Q: What does PBE+U give for EuCo2Ga3 (Cmcm)?
A: The theoretical gap between filled and empty bands at the mesh's k-points, which can be wider than the band gap (0 if under 0.1 eV) is 0.00 eV.

Q: What does PET-OMat-S (machine-learned potential) give for SrRuO3 (Imma) (+4.5% shear strain between [010] and [100])?
A: The energy relative to the unstrained cell is 1.131 meV/atom and the shear stress is 1.148 GPa.

Q: What does GGA-PBE give for cubic MnCsF3?
A: The elastic Debye temperature is 324.8 K.

Q: What does GGA-PBEsol give for ScLaBiAlO6 (R3)?
A: The density is 7.154 g/cm³, the mean distance to the nearest neighbour is 2.027 Å, the lattice constant a is 5.576 Å, the lattice constant c is 13.34 Å and the mean distance from the Al site to its 6 nearest neighbours is 1.916 Å.

Task: estimate the GGA-PBEsol result for a sheet of HfNI (-1% biaxial strain in its plane).
Answer: electron affinity 4.00 eV

Q: What does r²SCAN give for Hf2SrBaO6 (P4/mmm)?
A: The volume is 14.3 Å³/atom.

Task: estimate the revPBE result for klockmannite CuSe (P63/mmc).
Answer: formation energy -0.02 eV/atom
In experiments on it, the formation enthalpy is -0.205 eV/atom (α, 298.15 K, direct synthesis calorimetry).

Task: estimate the MACE-MPA-0 (machine-learned potential) result for Ni9PtCoMn (P4mm).
Answer: lowest optical phonon at the zone centre (negative if imaginary) 90.26 cm⁻¹

Task: estimate the GGA-PBEsol result for SnSi4 (R3m) ((0001) biaxial strain, ε = +1.5%).
Answer: volume 23.1 Å³/atom

Q: What does GGA-PBEsol give for VTi3O8 (C2/m) (ε_biax = +1.5% in the (100) plane, all other strains zero)?
A: The largest spin moment on one atom is 0.687 μB, the energy relative to the unstrained cell is 7.510 meV/atom and the mean in-plane stress, positive in tension is 7.758 GPa.

Task: estimate the DFT-LDA result for spinel CdAl2O4 (Fd-3m) (+0.8% uniaxial strain along [001]).
Answer: volume 10.3 Å³/atom

Task: estimate the GGA-PBE result for NbTiO4 (Cmmm).
Answer: density 4.997 g/cm³, mean distance to the nearest neighbour 2.003 Å, lattice constant a 6.683 Å, lattice constant b 6.825 Å, lattice constant c 2.984 Å and mean distance from the Nb site to its 6 nearest neighbours 2.040 Å

Task: estimate the HSE06@PBE result for a sheet of MoTe2.
Answer: ionization potential 4.95 eV

Q: What does SCAN give for BiSe2 (P63/mmc)?
A: The density of states within about 0.2 eV of the Fermi level is 0.757 states/eV per atom.

Q: What does GGA-PBEsol give for Nb2CN (Cmmm)?
A: The volume is 10.7 Å³/atom.

Q: What does rigid-ion Morse (force field) give for Zn3MgO4 (I-42m) ((001) biaxial strain, ε = -1.5%)?
A: The energy relative to the unstrained cell is 1.344 meV/atom and the mean in-plane stress, positive in tension is -1.266 GPa.

Task: estimate the WC result for 3C-SiC (F-43m) ([110] axis strained by +1.5%, remaining dimensions unchanged).
Answer: theoretical band gap 1.20 eV
In experiments on unstrained SiC (3C, F-43m), the band gap is 2.3 eV (indirect).

Q: What does GGA-PBEsol give for monoclinic HfO2 (pressure: 9 GPa) (remark: doubtful)?
A: The hole mass (harmonic mean over directions) is 1.562 m_e.

Q: What does PBE+U give for CrHfO4 (P2_1/c)?
A: The magnetic moment is 0.33 μB/atom.

Q: What does DFT-LDA give for BaPbSn2O6 (I4mm) (on the lattice of BaPbTi2O6) (remark: doubtful)?
A: The hole mass (harmonic mean over directions) is 0.999 m_e.

Q: What does PET-OMAD-S (machine-learned potential) give for BiCa4As (I4mm) (pressure: 2 GPa) (remark: without LO-TO splitting)?
A: The highest zone-center phonon is 237 cm-1.

Task: estimate the r²SCAN result for Nb2CSi (Pmmn) (pressure: 4 GPa).
Answer: lattice constant a 3.105 Å, lattice constant b 4.774 Å, lattice constant c 7.528 Å, density 6.724 g/cm³, mean distance to the nearest neighbour 2.237 Å and shortest distance from C to its first shell of neighbours 2.112 Å

Task: estimate the r2SCAN+rVV10 result for WTa2HfC4 (R3m).
Answer: density of states within about 0.2 eV of the Fermi level 0.293 states/eV per atom

Q: What does GGA-PBEsol give for Ga4SeS3 (Pm) (remark: without LO-TO splitting)?
A: The highest zone-center phonon is 377 cm-1.

Task: estimate the GGA-PBE result for ScAl3O6 (P-3m1).
Answer: theoretical band gap 4.21 eV

Q: What does PBE+D3(BJ) give for Sn3SiO8 (Cmmm) (+1% biaxial strain in the (100) plane)?
A: The electron effective mass is 0.16 m_e.

Q: What does rVV10 give for FeCd2ClBr5 (P3m1)?
A: The theoretical band gap is 0.00 eV.

Q: What does GGA-PBE give for CoNiO2 (R-3m)?
A: The volume is 9.8 Å³/atom.

Q: What does PET-OMat-S (machine-learned potential) give for SnAuScLi (F-43m) (remark: without LO-TO splitting)?
A: The highest zone-center phonon is 328 cm-1.

Q: What does SCAN give for RuCuAl2 (Cmmm) (-1.5% biaxial strain in the (100) plane, other dimensions held)?
A: The density of states within about 0.4 eV of the Fermi level is 0.281 states/eV per atom.

Q: What does r²SCAN give for ZrTi3Se8 (C222)?
A: The density of states within about 0.4 eV of the Fermi level is 0.275 states/eV per atom.

Task: estimate the SCAN result for Al3In2P3As2 (R3m) (ε_biax = +2.4% in the (0001) plane, all other strains zero).
Answer: electron effective mass 0.11 m_e